DFT results

Within PBEsol, NiAu7 (space group Fm-3m) is found to have a resistivity at 300 K of 4.5 μΩ cm.

MgSi (space group Cmcm, orthorhombic) was studied in r²SCAN, where its resistivity at 300 K equals 19.8 μΩ cm.

Within r²SCAN, C54-TiSi2 is found to have a resistivity at 300 K of 11.2 μΩ cm. In experiments on TiSi2 (Fddd), the resistivity is 18 μΩ cm (bulk material, depends strongly on preparation).

Within r²SCAN, TaVSn (space group Imma, orthorhombic) is found to have a resistivity at 300 K of 55.2 μΩ cm.

Within PBEsol, Y3Ru2Cd (space group P4/mmm, tetragonal) (cell parameters taken from Y3Ru2In) is found to have a resistivity at 300 K of 15.6 μΩ cm.

trigonal BaSi2 (space group P-3m1, trigonal) (under biaxial strain of +1.5% in the (0001) plane, other dimensions fixed) was studied in r²SCAN, where its resistivity at 300 K equals 36.1 μΩ cm.

CaZnGe (space group P63/mmc, hexagonal) (cell parameters taken from CaZnSi) was studied in r²SCAN (remark: doubtful), where its resistivity at 300 K equals 90.9 μΩ cm.

Hf3TiC4 (space group Cmmm) was studied in r²SCAN, where its resistivity at 300 K equals 15.3 μΩ cm.

NbCoSi (space group P4/nmm, tetragonal) was studied in r²SCAN, where its resistivity at 300 K equals 26.3 μΩ cm.

Within r²SCAN, CaAgYZn (space group P4mm, tetragonal) is found to have a resistivity at 300 K of 31.6 μΩ cm.

Within r²SCAN, CdAg5 (space group P4/mmm) is found to have a resistivity at 300 K of 3.0 μΩ cm.

Within r²SCAN, Ta2Nb3HfC6 (space group P3m1, trigonal) (cell parameters taken from Ta2Nb3VC6) is found to have a resistivity at 300 K of 22.9 μΩ cm.

Within PBEsol, VTiSi (space group P4/nmm) is found to have a resistivity at 300 K of 29.4 μΩ cm.

Y2HfIn3 (space group P4/mmm, tetragonal) was studied in PBEsol, where its resistivity at 300 K equals 30.4 μΩ cm.

NbRuIr (space group P63/mmc, hexagonal) was studied in PBEsol, where its resistivity at 300 K equals 26.1 μΩ cm.

Within PBEsol, α-Ca (+1.5% [111] uniaxial strain) is found to have a resistivity at 300 K of 10.1 μΩ cm. In the lab, unstrained Ca (Fm-3m) shows a resistivity of 3.6 μΩ cm (298 K, conductivity).

Within PBEsol, Ta2NbB4 (space group Immm, orthorhombic) is found to have a resistivity at 300 K of 8.8 μΩ cm.

MgTiNi4 (space group F-43m, cubic) (cell parameters taken from MgHfNi4) was studied in r²SCAN, where its resistivity at 300 K equals 36.2 μΩ cm.

Within r²SCAN, cubic TaC (biaxial ε_∥ = -1.6%, (110) plane) is found to have a resistivity at 300 K of 17.4 μΩ cm. Experimentally, unstrained TaC (NaCl type, Fm-3m) has a resistivity of 30 μΩ cm.

Sc3C (space group R-3c, rhombohedral) was studied in PBEsol (remark: doubtful), where its resistivity at 300 K equals 153.4 μΩ cm.

WMoRhCu (space group Pmmm) was studied in PBEsol, where its resistivity at 300 K equals 30.2 μΩ cm.

TaNiSi (space group C2/m, monoclinic) was studied in r²SCAN, where its resistivity at 300 K equals 28.4 μΩ cm.

TaV2W3 (space group Amm2, orthorhombic) (cell parameters taken from TaNb2W3) was studied in PBEsol, where its resistivity at 300 K equals 14.5 μΩ cm.

Within r²SCAN, Ta3Mo (space group P4/nmm, tetragonal) is found to have a resistivity at 300 K of 16.4 μΩ cm.